a-SiO2 with a surface OH coverage of 4.1 per nm², benzaldehyde adsorbed, supercell area 1.45 nm², p_gas = 10 Pa | transition-state theory on r2SCAN+rVV10 (remark: not checked against measurements; one patch of a glass that a learned potential made; the slab has a lower form) | log10(equilibrium coverage) of the molecularly adsorbed species at 250 °C, as a fraction of sites and with reactions neglected: -2.3
clean W(110), (cyclopentadienyl)tris(dimethylamido)hafnium adsorbed on a full inhibitor layer of butylphosphonic acid (bound by BuPO3H2 → PC4H10O3* + ½ H2; 5.4 per nm²), less one molecule per cell,, supercell area 1.48 nm², p_gas = 10 Pa | transition-state theory on rev-vdW-DF2//r2SCAN+rVV10 (remark: not checked against measurements; the reference layer relaxed to a lower form; with estimated vibrations) | log10(equilibrium coverage) of the molecularly adsorbed species at 250 °C, as a fraction of sites and with reactions neglected: -11.3
a-Si3N4 with 4.3 NH2/nm² and 4.3 NH/nm², bis(ethylcyclopentadienyl)ruthenium adsorbed on a full inhibitor layer of 2,2,6,6-tetramethyl-3,5-heptanedione (enol) (bound by Hthd + NH2* → C11H19O2* + NH3; 1.7 per nm²), supercell area 1.16 nm², p_gas = 10 Pa | transition-state theory on r2SCAN+rVV10 (remark: not checked against measurements; one patch of a glass that a learned potential made; the slab has a lower form; with estimated vibrations) | log10(equilibrium coverage) of the molecularly adsorbed species at 250 °C, as a fraction of sites and with reactions neglected: -7.7
clean Mo(110), MoCl5 adsorbed on a full inhibitor layer of imidazole (bound by imidazole → C3H3N2* + ½ H2; 5.9 per nm²), supercell area 1.54 nm², p_gas = 10 Pa | transition-state theory on rev-vdW-DF2//r2SCAN+rVV10 (remark: not checked against measurements; each molecule is taken to wait as the bound ion; the adsorbed precursor is ionized, so this holds only at about one per cell; with estimated vibrations) | log10(equilibrium coverage) of the molecularly adsorbed species at 400 °C, as a fraction of sites and with reactions neglected: 0.0
a-Al2O3 with a surface OH coverage of 7.2 per nm², bis(cyclopentadienyl)dihydridomolybdenum adsorbed on a full inhibitor layer of bis(dimethylamino)dimethylsilane (bound by SiMe2(NMe2)2 + H* → SiC4H12N* + C2H7N; 1.8 per nm²), supercell area 1.11 nm², p_gas = 10 Pa | transition-state theory on r2SCAN+rVV10 (remark: not checked against measurements; one patch of a glass that a learned potential made; the slab has a lower form; with estimated vibrations) | log10(equilibrium coverage) of the molecularly adsorbed species at 250 °C, as a fraction of sites and with reactions neglected: -8.3
clean Ru(0001), (cyclopentadienyl)tris(dimethylamido)hafnium adsorbed on a full inhibitor layer of butanethiol (bound by BuSH → C4H9S* + ½ H2; 5.7 per nm²), supercell area 1.57 nm², p_gas = 10 Pa | transition-state theory on r2SCAN+rVV10 (remark: not checked against measurements; with estimated vibrations) | log10(equilibrium coverage) of the molecularly adsorbed species at 250 °C, as a fraction of sites and with reactions neglected: -9.4
a-HfO2 with a surface OH coverage of 6.7 per nm², 3-hexyne adsorbed, supercell area 1.19 nm², p_gas = 10 Pa | transition-state theory on optB88-vdW//r2SCAN+rVV10 (remark: not checked against measurements; one patch of a glass that a learned potential made) | log10(equilibrium coverage) of the molecularly adsorbed species at 250 °C, as a fraction of sites and with reactions neglected: -3.9
a-WO3 surface (4.1 OH nm⁻²) representing the native oxide of tungsten, tetraisopropoxohafnium adsorbed, supercell area 1.46 nm², p_gas = 10 Pa | transition-state theory on r2SCAN+rVV10 (remark: not checked against measurements; one patch of a glass that a learned potential made) | log10(equilibrium coverage) of the molecularly adsorbed species at 250 °C, as a fraction of sites and with reactions neglected: 0.0